Simulation summary

crystal; space group; system; theory; result
Al2GeMn; Cmcm, No. 63; -; DFT (r2SCAN); K0 100 GPa
O6SbTiY; P312, No. 149; -; hybrid DFT (HSE06); "calculated direct band gap 4.78 eV; calculated band gap in the presence of spin-orbit coupling 4.63 eV"
InPb4Te5; I4/mmm, No. 139; -; r2SCAN+rVV10; heat of formation -0.45 eV atom⁻¹
S3SbSc; R3m, No. 160; -; optB86b-vdW; "ρ_calc 3.87 g/cm^3; E_compound − E_competing phases 63 meV atom⁻¹"
GeNa2S3; P21/c, No. 14; neutral sulfur-site vacancy (V_{S}), S-rich limit; DFT (r2SCAN); ΔEf 1.60 eV
pyrochlore Lu2Ti2O7; Fd-3m; -; HSEsol; cell volume per atom 11.1 Å3/atom
Ba3In2O5F2; I4/mmm; -; r2SCAN+rVV10; cell volume per atom 16.5 Å3/atom
Mo6Ni7; R-3m; (11-26) surface; DFT (r2SCAN); specific surface energy 2.87 J/m2
BNaS2; R-3c, No. 167; -; the study of doping limits (r2SCAN+rVV10, against HSE06's band edges); n-type pinning energy below the CBM 1.11 eV
Sm3TaO7; C2221; (011) surface; DFT (r2SCAN); specific surface energy 0.96 J/m2
Bi2O2(SO3); P1; -; r2SCAN+rVV10; heat of formation -1.38 eV atom⁻¹
Si2V3; P4/mbm, No. 127; -; DFT (PBEsol); cell volume per atom 12.8 Å3/atom